Simulation summary

vdW-DF3-opt1 run on Ti3Pd5 (P4/mmm), pressure: 10 GPa finished: density of states within about 0.2 eV of the Fermi level = 0.641 states/eV per atom
optB88-vdW run on Mn2CrGeS6 (R3) finished: density of states within about 0.2 eV of the Fermi level = 0.469 states/eV per atom, spin polarisation near the Fermi level = -91.23 %, largest spin moment on one atom = 2.567 μB